According to HSE06 on r2SCAN geometries, an O atom (bonded to 1 Ga and 2 Zn; to 2 Ga and 2 Zn without the defect; 3.06 Å from the defect) at an O vacancy (charge +2; the missing O was bonded to 1 Ga and 3 Zn; nearest metals Zn at 2.1 Å, Zn at 2.6 Å, Zn at 2.7 Å, Ga at 2.9 Å and In at 3.5 Å) in InGaZnO4 in the amorphous phase (remark: such values missed their lab check; a learned potential made the glass) has a C_Q(¹⁷O) of 4.72 MHz.